Computed values

DFT (r2SCAN) run on Sr2CaMg3 (P4/mmm, #123) finished: absorption of a small sphere in water (400 to 700 nm) = 36 μm²/μm³, absorption of a small sphere in water (700 to 1350 nm) = 9.4 μm²/μm³
DFT (r2SCAN) run on Tutton salt Rb2Mg(SO4)2·6H2O finished: energy of formation = -1.5 eV per atom
r2SCAN+rVV10 run on TlHCl2 (I4/mcm, #140) finished: electron density of states mass = 0.38 m_e, effective density of conduction states at 300 K = 5.9e+18 per cm³, distance to the next conduction band = 1.62 eV, hole mass = 0.69 m_e, hole density of states mass = 0.68 m_e, effective density of valence states at 300 K = 1.4e+19 per cm³
DFT (r2SCAN) run on LaMoMnSi2 (I-4m2, #119) finished: states at the Fermi level = 0.53 per eV per atom
r2SCAN+rVV10 run on Cs2RbPdO2 (Pnnm, #58) finished: energy above hull = 77 meV/atom, cohesive energy = 3.10 eV/atom, density = 5.09 g/cm³
DFT (r2SCAN) run on Mg4AgAu2 (R-3m, #166) finished: plasma frequency = 5.99 eV, rms Fermi velocity = 9.70 ×10⁵ m/s, resistivity times mean free path = 14.2 ×10⁻¹⁶ Ω m², lowest plasma frequency = 4.82 eV, highest plasma frequency = 6.50 eV, resistivity times mean free path along best axis = 12.3 ×10⁻¹⁶ Ω m²
r2SCAN+U run on CaLaCrSnO6 (Pc) finished: elastic constant (C44) = 98.3 GPa, elastic constant (C55) = 85.7 GPa, elastic constant (C66) = 92.2 GPa, elastic constant (C15) = -1.1 GPa, elastic constant (C25) = 0.5 GPa, elastic constant (C35) = 1.0 GPa
r2SCAN shifted to the HSE06 gap run on KPdZrF7 (Pnna) finished: refractive index at 589 nm (along a) = 1.63, refractive index at 589 nm (along b) = 1.56, refractive index at 589 nm (along c) = 1.56
DFT (r2SCAN) run on Pd4Pt3Au2 (C2/m, #12) finished: resistivity times mean free path along worst axis = 12.9 ×10⁻¹⁶ Ω m², spin polarisation of current = 17 %
DFT (r2SCAN) run on Na4SnSi2Se6 (C2) finished: hole mass (at 8° from [101]) = 0.61 m_e, hole mass (along b) = 1.8 m_e, hole mass (at 15° from [10−1]) = 2.4 m_e
DFT (r2SCAN) run on BaLa2F8 (C2/m, #12) finished: density = 5.25 g/cm³
DFT (r2SCAN) run on BaRhCuZn (R3m, #160) finished: interband ε2 (0.5 eV) = 41, interband ε2 (0.75 eV) = 26, interband ε2 (1 eV) = 17, interband ε2 (1.25 eV) = 16, interband ε2 (1.5 eV) = 15, interband ε2 (2 eV) = 15
DFT (r2SCAN) run on Mg12IrIn6 (R-3, #148) finished: states at the Fermi level per eV per atom of its element (Ir 5d) = 0.44, states at the Fermi level per eV per atom of its element (In 5s) = 0.087, states at the Fermi level per eV per atom of its element (In 5p) = 0.35
r2SCAN+rVV10 shifted to the HSE06 gap run on PuH2Cl8 (P-1, #2) finished: calculated onset above band gap = 0.27 eV, onset of direct absorption at 10 per μm = 1.90 eV, direct absorption at 589 nm = 17 per μm, efficiency of an ideal solar cell 0.5 μm thick by direct absorption = 24.0 %
r2SCAN+SOC run on Tl2CuAsO4 (P21, #4) finished: valence spin splitting = 8 meV, valence spin splitting coefficient α = 0.05 eV Å, conduction spin splitting = 20 meV
DFT (r2SCAN) run on Mg2TaNi3Sb3 (Cc, #9) finished: nearest neighbours (Ta–Ni) = 2.47 Å, nearest neighbours (Ni–Sb) = 2.56 Å, nearest neighbours (Mg–Ni) = 2.63 Å
r2SCAN+rVV10 run on Mn2TaSe6 (C2/m) finished: elastic constant (C44) = 27.6 GPa, elastic constant (C55) = 19.1 GPa, elastic constant (C66) = 24.0 GPa, elastic constant (C15) = 5.7 GPa, elastic constant (C25) = 4.5 GPa, elastic constant (C35) = 20.4 GPa
DFT (r2SCAN) run on TbMnGe (Pnma) finished: net moment without 4f moments = 0.00 μB per formula unit
r2SCAN+SOC run on KZnSeF (P63mc, #186) finished: valence spin splitting = 0.00 meV, conduction spin splitting = 0.00 meV, conduction spin splitting coefficient α = 0.12 eV Å
DFT (r2SCAN) run on YNiRuGe2 (I-4m2) finished: elastic constant (C11) = 217 GPa, elastic constant (C12) = 101 GPa, elastic constant (C13) = 103 GPa, elastic constant (C33) = 211 GPa, elastic constant (C44) = 79.0 GPa, elastic constant (C66) = 95.6 GPa
DFT (r2SCAN) run on V5W6Mo (Immm, #71) finished: states at the Fermi level = 0.57 per eV per atom
DFT (r2SCAN) run on Mg8Ga2Si (C2/m, #12) finished: width of hyperbolic range = 0.00 eV, mean interband ε2 from 800 to 2500 nm = 33
DFT (r2SCAN) run on CsLiPuO3 (P21/m, #11) finished: energy of formation = -2.6 eV per atom
r2SCAN+rVV10 run on Tl5Cd3Cl12 (P-62m, #189) finished: nearest neighbours (Cd–Cl) = 2.63 Å, nearest neighbours (Tl–Cl) = 3.09 Å